Computed values

According to DFT-HSE06, Na3Ca2TaS6 [C2/m] has a calculated band gap of 2.40 eV. At the GW (G₀W₀@r²SCAN) level, rhombohedral rubidium hexafluorobromate [R$\bar{3}$m, rhombohedral] shows a calculated band gap of 7.46 eV. According to DFT-HSE06, monoclinic C$_{18}$H$_8$O$_2$S$_2$ [P2$_1$/c, monoclinic] has a calculated band gap of 1.83 eV. According to DFT-r2SCAN, monoclinic Sr$_2$PbHfO$_6$ (strontium lead hafnium oxide) [P2$_1$/c, monoclinic] has a calculated band gap of 2.88 eV. At the r²SCAN+rVV10 level, cubic K2SnCl6 [Fm-3m] shows a calculated band gap of 2.86 eV. At the r²SCAN+rVV10 level, triclinic C$_{12}$H$_{17}$N$_3$O$_2$S [P$\bar{1}$, triclinic] shows a calculated band gap of 3.20 eV. At the DFT-HSE06 level, orthorhombic EuAl$_3$AmO$_7$ (europium aluminum americium oxide) [Cmm2, orthorhombic] shows a calculated band gap of 0.22 eV. At the DFT-HSE06 level, trigonal Pu$_2$H$_2$Br$_3$Cl [P3m1, trigonal] shows a calculated band gap of 3.01 eV. According to DFT-HSE06, triclinic RbCON$_4$H [P$\bar{1}$, triclinic] has a calculated band gap of 5.21 eV. According to DFT-HSE06, monoclinic tin(IV) sulfate [P2$_1$/c, monoclinic] has a calculated band gap of 4.91 eV. According to r²SCAN+rVV10, RbIn4Br5 [I4/m] has a calculated band gap of 1.83 eV. At the DFT-r2SCAN level, rhombohedral Y$_8$SiSe$_3$S$_4$ [R$\bar{3}$m, rhombohedral] shows a calculated band gap of 0.00 eV. According to DFT-HSE06, monoclinic MnCmTeO$_6$ [C2/c, monoclinic] has a calculated band gap of 3.00 eV. At the DFT-HSE06 level, monoclinic C$_2$H$_5$FeN$_2$O$_3$S [C2/c, monoclinic] shows a calculated band gap of 3.19 eV. At the DFT-HSE06 level, tetragonal KBa$_2$LaF$_8$ (potassium barium lanthanum fluoride) [I$\bar{4}$m2, tetragonal] shows a calculated band gap of 8.89 eV. At the DFT-HSE06 level, orthorhombic C$_2$H$_7$N$_3$O$_3$ [Pna2$_1$, orthorhombic] shows a calculated band gap of 3.96 eV. According to r²SCAN+rVV10, trigonal indium(I) selenide [P$\bar{3}$m1, trigonal] has a calculated band gap of 0.00 eV. At the DFT-HSE06 level, tetragonal LaPt$_2$SnP (lanthanum platinum tin phosphide) [P4/nmm, tetragonal] shows a calculated band gap of 0.00 eV. At the DFT-HSE06 level, orthorhombic VW$_4$O$_{12}$ (vanadium tungsten oxide) [Fmmm, orthorhombic] shows a calculated band gap of 0.00 eV. At the DFT-HSE06 level, CaAu4Ga2Sn [R-3m] shows a calculated band gap of 0.00 eV. According to DFT-HSE06, ε-titanium monoxide has a calculated band gap of 0.00 eV. At the DFT-r2SCAN level, TiCu2Zn [Fm-3m] shows a calculated band gap of 0.00 eV. At the DFT-HSE06 level, BaGeP [P21/m] shows a calculated band gap of 0.00 eV. At the DFT-HSE06 level, (NH4)2Co[B6O7(OH)6]2·4H2O [P-1] shows a calculated band gap of 5.14 eV. According to DFT-HSE06, C8H20ClCrNO3 [C2] has a calculated band gap of 4.63 eV. At the DFT-HSE06 level, monoclinic KAg$_2$SnF$_8$ (potassium silver tin fluoride) [P2/m, monoclinic] shows a calculated band gap of 1.38 eV. According to DFT-HSE06, trigonal Ag$_2$NpSe$_3$ (silver neptunium selenide) [P31m, trigonal] has a calculated band gap of 1.69 eV. At the DFT-HSE06 level, orthorhombic NaBaEuSi$_3$O$_9$ [P2$_1$2$_1$2$_1$, orthorhombic] shows a calculated band gap of 3.76 eV. According to DFT-HSE06, monoclinic triamminetrichlororhodium(III) [P2$_1$/m, monoclinic] has a calculated band gap of 4.36 eV. According to r²SCAN+rVV10, monoclinic Pb$_3$CdI$_2$Cl$_6$ [C2/m, monoclinic] has a calculated band gap of 2.75 eV. At the DFT-HSE06 level, Ba3PrInS6 [R-3c] (remark: 4f levels left out) shows a calculated band gap of 3.34 eV. According to DFT-r2SCAN, orthorhombic Sc-Mg-Co compound ScMgCo [Cmcm, orthorhombic] has a calculated band gap of 0.00 eV.